Calculated properties

PBEsol gives tetragonal Ca6La3SrK2 [I4mm] a C33 of 14.75 GPa, a C44 of 11.62 GPa, a maximum zone-centre phonon frequency ω_max of the modelled cell of 164.2 cm^-1, a ν_H of 0.263, a longitudinal wave speed c_L in a polycrystal of 2.989 km/s and an aggregate shear-wave velocity V_S of 1.695 km/s.

PBEsol gives hexagonal Cu3Ni2Mg [P6/mmm] a C33 of 287.4 GPa, a C44 of 62.01 GPa, a ν_H of 0.294, a longitudinal wave speed c_L in a polycrystal of 5.658 km/s, an aggregate shear-wave velocity V_S of 3.058 km/s and a Debye characteristic temperature from elastic data of 433.4 K.

PBEsol gives tetragonal ZnPd2Zr3 [P4mm] a C33 of 166.5 GPa, a C44 of 63.87 GPa, an intraband plasma frequency ω_p (isotropic average) of 3.337 eV, a ħω_p,ab of 3.763 eV, a ħω_p,c of 2.256 eV and a ⟨ρλ⟩ (orientational average) of 14.43 10⁻¹⁶ Ω m².

PBEsol predicts that trigonal Mo3TaC2N2 [P3m1] has a C33 of 830.1 GPa, a C44 of 282.2 GPa, a ν_H of 0.229, a longitudinal wave speed c_L in a polycrystal of 8.015 km/s, an aggregate shear-wave velocity V_S of 4.751 km/s and a Debye characteristic temperature from elastic data of 721.1 K.

PBEsol gives tetragonal InPt6Sc [P4/mmm] a C33 of 311.1 GPa, a C44 of 106.2 GPa, a ν_H of 0.329, a longitudinal wave speed c_L in a polycrystal of 4.427 km/s, an aggregate shear-wave velocity V_S of 2.234 km/s and a Debye characteristic temperature from elastic data of 297.9 K.

PBEsol gives tetragonal Ni4Nb [I4/m] a C33 of 302.1 GPa, a C44 of 118.6 GPa, a ν_H of 0.342, a longitudinal wave speed c_L in a polycrystal of 6.028 km/s, an aggregate shear-wave velocity V_S of 2.955 km/s and a Debye characteristic temperature from elastic data of 436.2 K.

PBEsol predicts that tetragonal RuCoCaGe2 [I-4m2] has a C33 of 164.3 GPa, a C44 of 56.57 GPa, an intraband plasma frequency ω_p (isotropic average) of 3.679 eV, a ħω_p,ab of 3.359 eV, a ħω_p,c of 4.248 eV and a ⟨ρλ⟩ (orientational average) of 14.59 10⁻¹⁶ Ω m².

PBEsol gives trigonal La3N2S [P-3m1] a C33 of 186.3 GPa, a C44 of 70.38 GPa, an intraband plasma frequency ω_p (isotropic average) of 3.342 eV, a ħω_p,ab of 3.935 eV, a ħω_p,c of 1.595 eV and a ⟨ρλ⟩ (orientational average) of 27.64 10⁻¹⁶ Ω m².

HISS predicts that Ti2Nb2Ru [R-3m] has a C33 of 259.6 GPa, a C44 of 60.45 GPa, a maximum zone-centre phonon frequency ω_max of the modelled cell of 277.9 cm^-1, a ν_H of 0.374, a longitudinal wave speed c_L in a polycrystal of 5.554 km/s and an aggregate shear-wave velocity V_S of 2.495 km/s.

PBEsol predicts that tetragonal Pt5CdSb [P4/mmm] has a C33 of 262.8 GPa, a C44 of 76.14 GPa, a ν_H of 0.355, a longitudinal wave speed c_L in a polycrystal of 4.135 km/s, an aggregate shear-wave velocity V_S of 1.961 km/s and a Debye characteristic temperature from elastic data of 254.8 K.

PBEsol gives SrIrNiB2 [I-4m2] a C33 of 132.4 GPa, a C44 of 55.02 GPa, a ν_H of 0.206, a longitudinal wave speed c_L in a polycrystal of 4.896 km/s, an aggregate shear-wave velocity V_S of 2.980 km/s and a Debye characteristic temperature from elastic data of 401.7 K.

B3LYP gives trigonal ZnHgMg4Te6 [P3m1] a C33 of 65.87 GPa, a C44 of 13.11 GPa, a ν_H of 0.309, a longitudinal wave speed c_L in a polycrystal of 3.505 km/s, an aggregate shear-wave velocity V_S of 1.842 km/s and a Debye characteristic temperature from elastic data of 188.3 K.